Calculations on Hf on In's site next to Zn on Ga's site in InGaZnO4 (P2/m) (Ga and Zn ordered in rows, charge +1, spin 1/2, on the In site with 6 O at a mean 2.19 Å, about Cs symmetry, nucleus: In with 6 O at 2.15 to 2.25 Å, 3.14 Å from the atom with the most spin) with HSE06 yield a ¹¹⁵In nuclear quadrupole coupling constant of 188 MHz, an asymmetry of the EFG tensor of 0.49, a net unpaired spin inside the atomic Voronoi polyhedron of -0.002 electrons, an integrated s spin density inside the atomic PAW sphere of -0.001 electrons and a spin-up minus spin-down p occupation in the atom's PAW sphere of -0.001 electrons. With DD-PBE0 on HSE06 geometries, we obtain for C_O in bixbyite indium oxide (Ia-3, cubic) (charge +3, spin 1/2, about C1 symmetry, nucleus: In with 3 O at 2.01 to 2.32 Å and 1 C at 2.12 Å, with the most spin) (remark: this charge is never the stable one) a ¹¹⁵In nuclear quadrupole coupling constant of 320 MHz and a net unpaired spin inside the atomic Voronoi polyhedron of 0.251 electrons. Calculations on the In_Hf–Zr_Hf center in monoclinic hafnium oxide (charge +1, spin 1, about C1 symmetry, nucleus: In with 6 O at 2.08 to 2.33 Å, part of the defect, 2.2 Å from the atom with the most spin) with PBEsol on HSE06 geometries yield a ¹¹⁵In nuclear quadrupole coupling constant of 124 MHz and a net unpaired spin inside the atomic Voronoi polyhedron of 0.000 electrons. Calculations on the In_Ga–Mn_Ga center in GaN (gallium nitride) (charge -1, spin 5/2, about Cs symmetry, nucleus: In with 4 N at 2.08 to 2.11 Å, part of the defect, 3.21 Å from the atom with the most spin) with r2SCAN on HSE06 geometries yield a ¹¹⁵In nuclear quadrupole coupling constant of -70.5 MHz and a net unpaired spin inside the atomic Voronoi polyhedron of 0.008 electrons.